Computed values

Al4NP2Sb in Amm2, +4.5% shear, axes [010] and [001] by r2SCAN -> electronic DOS in a window of about ±0.2 eV centered on the Fermi energy 0.130 states/eV per atom, ΔE vs. the undeformed cell 8.091 meV/atom, shear stress σs 2.923 GPa
MgTiN2 in I-42d by HSE06 -> calculated band gap 3.35 eV